| compound | symmetry | functional | ΔHf [eV per atom] |
|---|---|---|---|
| NpB3H12 | Fm-3c | r²SCAN | -0.31 |
| UTlCs2I8 | P-1 | r²SCAN+U | -1.15 |
| Rh2SrSb2 | I4/mmm | r²SCAN | -0.74 |
| SnHgSe | R3m | r²SCAN+rVV10 | -0.12 |
| NbTa2Te6 | C2/m | r²SCAN+rVV10 | -0.46 |
| Cu3Zn2Ga | Cmmm | r²SCAN | -0.10 |
| Nb2V4C3P3 | C2/c | r²SCAN | -0.78 |
| Fe2Sr2BaN4 | Immm | r²SCAN | -0.66 |
| La6CoNi3 | P21/c | r²SCAN | -0.11 |
| Mg8Pd2In | C2/m | r²SCAN | -0.29 |
| PdTlLiF6 | P42nm | r²SCAN | -2.06 |
| BiICl2 | C2/m | r²SCAN+rVV10 | -0.97 |
| BaSr2Sc2O6 | I4/mmm | r²SCAN | -3.33 |
| AgCuSe2O8 | P-1 | r²SCAN+U | -0.68 |
| La5Te7 | C2/m | r²SCAN+rVV10 | -1.83 |
| ZnZr4Mg | P4/mmm | r²SCAN | -0.09 |
| La2Fe2Ga2C | C2/m | r²SCAN | -0.36 |
| AlPt2Sc2 | Immm | r²SCAN | -1.20 |
| InHf4MgN2 | P-6m2 | r²SCAN | -1.04 |
| PrLaO2Br2 | P4mm | r²SCAN+rVV10 | -3.26 |
| La3AuIn3 | C2/m | r²SCAN | -0.71 |
| Ta2Ca4O9 | P63/m | r²SCAN | -3.31 |
| Sr3Ir2Sb4 | C2/m | r²SCAN+rVV10 | -0.75 |
| Al2La3Ge4 | C2/m | r²SCAN | -0.74 |